Simulation summary

r²SCAN run on CdZnGe2As4 (space group #82), 600 K finished: lattice thermal conductivity κL of an individual 100 nm crystallite along the a axis = 2.5 W m-1 K-1, b-axis lattice thermal conductivity of a single 100 nm grain = 2.5 W m-1 K-1, lattice thermal conductivity along the c axis within a single 100 nm grain = 2.3 W m-1 K-1
r²SCAN run on K3Zn2F7 (space group I4/mmm), at 300 K finished: lattice thermal conductivity κL of an individual 100 nm crystallite along the a axis = 2.1 W m-1 K-1, b-axis lattice thermal conductivity of a single 100 nm grain = 2.1 W m-1 K-1, lattice thermal conductivity along the c axis within a single 100 nm grain = 1.1 W m-1 K-1
r2SCAN+rVV10 run on Sr2Ca2As2O (space group #139), 600 K finished: lattice thermal conductivity κL of an individual 100 nm crystallite along the a axis = 1.9 W m-1 K-1, b-axis lattice thermal conductivity of a single 100 nm grain = 1.9 W m-1 K-1, lattice thermal conductivity along the c axis within a single 100 nm grain = 1.2 W m-1 K-1
r²SCAN run on LiSiON (space group Pca21), at 600 K finished: lattice thermal conductivity κL of an individual 100 nm crystallite along the a axis = 8.2 W m-1 K-1, b-axis lattice thermal conductivity of a single 100 nm grain = 4.5 W m-1 K-1, lattice thermal conductivity along the c axis within a single 100 nm grain = 9.8 W m-1 K-1
r2SCAN+rVV10 run on defect chalcopyrite CdGa2Te4 (space group #82), 300 K finished: lattice thermal conductivity κL of an individual 100 nm crystallite along the a axis = 1.9 W m-1 K-1, b-axis lattice thermal conductivity of a single 100 nm grain = 1.9 W m-1 K-1, lattice thermal conductivity along the c axis within a single 100 nm grain = 2.1 W m-1 K-1
r²SCAN run on Sr2TiO(PO4)2 (space group #9), 600 K finished: lattice thermal conductivity κL of an individual 100 nm crystallite along the a axis = 1.7 W m-1 K-1, b-axis lattice thermal conductivity of a single 100 nm grain = 1.2 W m-1 K-1, lattice thermal conductivity along the c axis within a single 100 nm grain = 1.5 W m-1 K-1
r²SCAN run on Cu2ZnSiSe3S (space group #8), 300 K finished: lattice thermal conductivity κL of an individual 100 nm crystallite along the a axis = 2.4 W m-1 K-1, b-axis lattice thermal conductivity of a single 100 nm grain = 2.3 W m-1 K-1, lattice thermal conductivity along the c axis within a single 100 nm grain = 2.1 W m-1 K-1
r²SCAN run on Cu2Al2SeS3 (space group #5), 300 K finished: lattice thermal conductivity κL of an individual 100 nm crystallite along the a axis = 2.5 W m-1 K-1, b-axis lattice thermal conductivity of a single 100 nm grain = 2.3 W m-1 K-1, lattice thermal conductivity along the c axis within a single 100 nm grain = 2.3 W m-1 K-1
r2SCAN+U run on tetragonal Sr2NiMoO6, 600 K finished: lattice thermal conductivity κL of an individual 100 nm crystallite along the a axis = 1.4 W m-1 K-1, b-axis lattice thermal conductivity of a single 100 nm grain = 1.4 W m-1 K-1, lattice thermal conductivity along the c axis within a single 100 nm grain = 1.7 W m-1 K-1
r²SCAN run on Al2(Se2O5)(SeO3)2 (space group #7), 600 K finished: lattice thermal conductivity κL of an individual 100 nm crystallite along the a axis = 1.8 W m-1 K-1, b-axis lattice thermal conductivity of a single 100 nm grain = 1.6 W m-1 K-1, lattice thermal conductivity along the c axis within a single 100 nm grain = 1.8 W m-1 K-1
r²SCAN run on RhO(OH) (space group #31), 300 K finished: lattice thermal conductivity κL of an individual 100 nm crystallite along the a axis = 63 W m-1 K-1, b-axis lattice thermal conductivity of a single 100 nm grain = 34 W m-1 K-1, lattice thermal conductivity along the c axis within a single 100 nm grain = 32 W m-1 K-1
r²SCAN run on CaBiO2Cl (space group #11), 300 K finished: lattice thermal conductivity κL of an individual 100 nm crystallite along the a axis = 1.0 W m-1 K-1, b-axis lattice thermal conductivity of a single 100 nm grain = 4.2 W m-1 K-1, lattice thermal conductivity along the c axis within a single 100 nm grain = 1.9 W m-1 K-1
r2SCAN+rVV10 run on CsGdZnSe3 (space group #63), 600 K finished: lattice thermal conductivity κL of an individual 100 nm crystallite along the a axis = 1.0 W m-1 K-1, b-axis lattice thermal conductivity of a single 100 nm grain = 0.30 W m-1 K-1, lattice thermal conductivity along the c axis within a single 100 nm grain = 0.61 W m-1 K-1
r2SCAN+U run on Mg2VF6 (space group #136), 300 K finished: lattice thermal conductivity κL of an individual 100 nm crystallite along the a axis = 9.4 W m-1 K-1, b-axis lattice thermal conductivity of a single 100 nm grain = 9.4 W m-1 K-1, lattice thermal conductivity along the c axis within a single 100 nm grain = 12 W m-1 K-1
r²SCAN run on CuVO3F (space group #2), 300 K finished: lattice thermal conductivity κL of an individual 100 nm crystallite along the a axis = 5.3 W m-1 K-1, b-axis lattice thermal conductivity of a single 100 nm grain = 3.8 W m-1 K-1, lattice thermal conductivity along the c axis within a single 100 nm grain = 5.5 W m-1 K-1
r2SCAN+U run on BaMnTeO6 (space group P312), at 300 K finished: lattice thermal conductivity κL of an individual 100 nm crystallite along the a axis = 7.2 W m-1 K-1, b-axis lattice thermal conductivity of a single 100 nm grain = 7.2 W m-1 K-1, lattice thermal conductivity along the c axis within a single 100 nm grain = 3.0 W m-1 K-1